Simulation summary

| compound | case | functional | remark | quadrupole coupling C_Q of ⁷¹Ga [MHz] | field-gradient asymmetry η |
|---|---|---|---|---|---|
| low-density non-crystalline InGaZnO4 (mass density 5.24 g/cm³) | Ga atom (bonded to 4 O at 1.81 to 1.85 Å), defect-free, quenched sample 1 | r2SCAN meta-GGA | such values missed their lab check; a learned potential made the glass | 13.3 | 0.39 |